| Crystal | Functional | Remark | Ideal work of separation [J/m²] |
|---|---|---|---|
| Fd-3m YPt2(110) on P2/c YTaO4(001) | r²SCAN+rVV10 | this method failed a lab check: work of separation | 1.74 |